Ta10Ge7(11-20) surface [P-31m, #162] (7.7 Å thick film) was studied in optB88-vdW (remark: doubtful: it includes the strain energy of another functional's geometry), where its specific surface energy equals 1.97 J/m2.
Within DFT-LDA, the (100) surface of Co4Ni5 [I4/mmm] (7.4 Å film) (remark: doubtful: it includes the strain energy of another functional's geometry) is found to have a specific surface energy of 3.31 J/m2.
NbSrO3(100) surface [I4/mcm, #140] (8.5 Å thick film) was studied in r2SCAN meta-GGA, where its specific surface energy equals 1.45 J/m2.
Within HSE06 hybrid DFT, Cu2SiTe3(010) surface [Cc, #9] (6.2 Å thick film) (remark: doubtful: it includes the strain energy of another functional's geometry) is found to have a specific surface energy of 0.35 J/m2.
Within r2SCAN meta-GGA, Sc6Te3SeS2(010) surface [C2/m, #12] (17.4 Å thick film) is found to have a specific surface energy of 1.02 J/m2.
The (001) surface of WSTe [F-43m] (10.2 Å film) was studied in HSE12s (remark: doubtful: it includes the strain energy of another functional's geometry), where its specific surface energy equals 0.37 J/m2.
Heusler InNi2Mg(110) surface (6.5 Å thick film) was studied in r2SCAN meta-GGA, where its specific surface energy equals 1.29 J/m2.
Within SevenNet-l3i5 (machine-learned potential), NiCo3(100) surface [I4/mmm, #139] (3.5 Å thick film) is found to have a specific surface energy of 1.99 J/m2.
GaCu4Pt(10-10) surface [P-3m1, #164] (10.8 Å thick film) was studied in SG4 (remark: doubtful: it includes the strain energy of another functional's geometry), where its specific surface energy equals 1.54 J/m2.
Within HSE06 hybrid DFT, Zn2RuTi3(101) surface [P4/mmm, #123] (8.8 Å thick film) (remark: doubtful: it includes the strain energy of another functional's geometry) is found to have a specific surface energy of 2.29 J/m2.
MnSr2O3F(100) surface [P4/nmm, #129] (3.8 Å thick film) was studied in DFT (PBEsol) (remark: not the ground state), where its specific surface energy equals 0.75 J/m2.
Within r2SCAN+D3(BJ)-ATM, the (11-20) surface of MgCu2In [P63/mmc] (10.9 Å film) is found to have a specific surface energy of 1.34 J/m2.